First-principles data

(110)-oriented CoCuAl₂ surface [Cmme, no. 67], 4.2 Å film / PBE / D(E) averaged from about 0.2 eV below to about 0.2 eV above EF: 0.770 states/eV per atom
(112̄0)-oriented CoAg surface [P6̄m2, no. 187], 6.8 Å film / PBE / D(E) averaged from about 0.2 eV below to about 0.2 eV above EF: 1.135 states/eV per atom / near-EF spin polarization: -66.23 % / maximum atom-resolved spin moment: 1.848 Bohr magnetons
CuO [P42/mmc], (101) surface, 5.0 Å film / PBEsol / D(E) averaged from about 0.2 eV below to about 0.2 eV above EF: 0.629 states/eV per atom
romarchite (SnO) / r²SCAN+rVV10 / D(E) averaged from about 0.2 eV below to about 0.2 eV above EF: 0.038 states/eV per atom
(112̄0)-oriented NiCuSb₂ surface [P3̄m1, no. 164], 6.1 Å film / LDA / D(E) averaged from about 0.2 eV below to about 0.2 eV above EF: 0.553 states/eV per atom
(110)-oriented tetragonal SrSi₂ surface, 4.7 Å film / PBEsol+D3(BJ) / D(E) averaged from about 0.2 eV below to about 0.2 eV above EF: 0.371 states/eV per atom
CoCu₄ [C2/m, no. 12] / PBEsol / D(E) averaged from about 0.2 eV below to about 0.2 eV above EF: 0.739 states/eV per atom / near-EF spin polarization: -54.14 % / maximum atom-resolved spin moment: 1.407 Bohr magnetons
NiPt, (110) film, about 8 Å thick ({100} on the underlying cubic axes), with Cu for the outermost Pt / PBE / D(E) averaged from about 0.2 eV below to about 0.2 eV above EF: 1.487 states/eV per atom / near-EF spin polarization: -67.99 % / maximum atom-resolved spin moment: 0.669 Bohr magnetons
(100)-oriented Pt₂GeSi surface [Pmn2₁, no. 31], 5.4 Å film / PBEsol / D(E) averaged from about 0.2 eV below to about 0.2 eV above EF: 0.448 states/eV per atom
Al2NP [R-3m] / PBE / D(E) averaged from about 0.2 eV below to about 0.2 eV above EF: 0.200 states/eV per atom / mean magnitude of the group velocity on the Fermi surface: 8.054 10⁵ m/s
(101̄0)-oriented Hf₃As₂S₃ surface [P6̄2m, no. 189], 12.3 Å film / PBE (remark: doubtful) / D(E) averaged from about 0.2 eV below to about 0.2 eV above EF: 0.126 states/eV per atom
AuBi₂, (111) film, about 8 Å thick, with Sb for the outermost Bi / LDA / D(E) averaged from about 0.2 eV below to about 0.2 eV above EF: 0.518 states/eV per atom
Nb3CN2 [Immm], (010) surface, 8.8 Å film / PBE / D(E) averaged from about 0.2 eV below to about 0.2 eV above EF: 0.468 states/eV per atom
(010)-oriented Ta₂NbN₃ surface [Ima2, no. 46], 8.9 Å film / PBE / D(E) averaged from about 0.2 eV below to about 0.2 eV above EF: 0.516 states/eV per atom
(0001)-oriented hexagonal close-packed Al surface, 9.4 Å film / PBE (remark: doubtful) / D(E) averaged from about 0.2 eV below to about 0.2 eV above EF: 0.518 states/eV per atom
(001)-oriented ReCoSi₂ surface [P2₁, no. 4], 14.0 Å film / LDA / D(E) averaged from about 0.2 eV below to about 0.2 eV above EF: 0.628 states/eV per atom